Simulation summary

With r²SCAN, we obtain for WCoRu2 in P4/mmm an absorption of a small sphere in water (400 to 700 nm) of 6.7 μm²/μm³ and an absorption of a small sphere in water (700 to 1350 nm) of 2.3 μm²/μm³.